Calculated properties

Calculations on an ordered monolayer of the carboxylic acid C12H24O2 (R-COOH → RCOO* + ½ H2, R = undecyl) on bare Ni(111) surface (4.81 molecules per nm², 1 per cell) with optB88-vdW on rev-vdW-DF2 geometries (remark: not checked against measurements; uncertain by about 0.2 μB) yield a change in the ferromagnetic slab's spin moment on coating of 0.2 μB per molecule.